DFT results

At the hybrid DFT (HSE06) level, MgLa2 [I4/mmm] (at 6 GPa) shows a calculated Eg of 0.00 eV.